Calculated properties

Calculations on Fe2YSiP [I4mm] with PBEsol yield an E_form of -0.99 eV/atom. With r²SCAN, we obtain for InGa3P2Bi2 [Amm2] an E_form of -0.13 eV/atom. With HSE06, we obtain for GaCoFeHf [F-43m] an E_form of -0.13 eV/atom. Calculations on Rb6Cs2TeSe3 [Fmm2] with PBEsol yield an E_form of -1.04 eV/atom. With PBEsol, we obtain for CaNi2Si [P63/mmc] an E_form of -0.56 eV/atom. Calculations on titanium(III) nitride (TiN) [P6_3/mmc] (NiAs-type starting geometry) with RPA@r2SCAN yield an E_form of -1.53 eV/atom. In experiments on TiN (cubic, Fm-3m), the formation enthalpy is -338 kJ/mol (298 K). Calculations on InAl4N3As2 [R3m] with vdW-DF2 yield an E_form of -0.58 eV/atom. Calculations on NiCo4Sc5 [P4/mmm] with r²SCAN yield an E_form of -0.37 eV/atom. With r2SCAN+SOC, we obtain for GaInSeS [Pm] an E_form of -0.57 eV/atom. With r2SCAN+D3(BJ)-ATM, we obtain for TaPd2 [I4/mmm] an E_form of -0.45 eV/atom. With HSE06, we obtain for SnPt2Y [Fm-3m] an E_form of -1.04 eV/atom. With PET-OMAD-S (machine-learned potential), we obtain for Ag2In2AuSb [R-3m] an E_form of -0.02 eV/atom.